First-principles data

C3H10NO3P in P21, monoclinic was studied in r2SCAN + spin-orbit coupling, where its energy separation of the spin-split valence bands equals 0.00 meV and its conduction band spin-splitting energy equals 0.00 meV.
Within r2SCAN + spin-orbit coupling, MgInAlO4 in P4122, tetragonal is found to have an energy separation of the spin-split valence bands of 0.00 meV and a conduction band spin-splitting energy of 0.00 meV.
AlGeSe3 in P-31m, trigonal was studied in r2SCAN + spin-orbit coupling, where its energy separation of the spin-split valence bands equals 0.00 meV, its VB spin-splitting coefficient α equals 0.00 eV Å, its conduction band spin-splitting energy equals 0.00 meV and its spin-splitting parameter α of the conduction band equals 0.00 eV Å.
TlPbInCl6 in P312, trigonal was studied in r2SCAN + spin-orbit coupling, where its energy separation of the spin-split valence bands equals 0.00 meV, its VB spin-splitting coefficient α equals 0.06 eV Å and its conduction band spin-splitting energy equals 200 meV.